CdZnPF (space group P-6m2), (11-20) surface, 6.1 Å film
functional: GGA-PBEsol
electron affinity: 4.3 eV

ordered GaAs₀.₈Sb₀.₂(11-20) surface (space group R3m), 6.1 Å film
functional: GGA-PBEsol
electron affinity: 4.8 eV